| Crystal | Symmetry | System | Functional | Remark | d_min(Ce–O), q = +2 [Å] | off-center displacement of Ce (charge state +2) [Å] | d_min(Ce–O), q = 0 [Å] | off-center displacement of Ce (charge state 0) [Å] |
|---|---|---|---|---|---|---|---|---|
| inverse spinel Zn2SnO4 | P4_122 | Ce_Sn | DD-RSH-CAM | this charge state isn't settled | 2.13 | 0.25 | 2.12 | 0.13 |